DFT results

Task: estimate the SCAN result for Pt4Se3S (P-1) (remark: doubtful: it includes the strain energy of another functional's geometry).
Answer: mixing enthalpy with respect to P42/m PtS and P42/m PtSe 4.710 meV per atom

Q: What does WC give for Pt8SeS7 (P1) (remark: doubtful: it includes the strain energy of another functional's geometry)?
A: The mixing enthalpy with respect to P42/m PtS and P42/m PtSe is 7.648 meV per atom.